We ran TASK on ZnSr3O4 [I-42m] and found that its effective mass of electrons is 0.49 mₑ.